{"formula": "rhombohedral BiAlO3", "case": "substitutional Pb on the Bi site (PbBi)", "xc": "r2SCAN with HSE06 band edges", "remark": "further charges may be stable", "FWHM at 300 K of the luminescence from electron capture by a centre of charge 0 [eV]": 0.58}
{"formula": "magnesium ditantalate (MgTa2O6)", "sg": "Pbcn", "case": "substitutional Co on the Mg site (CoMg)", "xc": "r2SCAN with HSE06 band edges", "remark": "further charges may be stable", "FWHM at 300 K of the luminescence from electron capture by a centre of charge +2 [eV]": 0.55}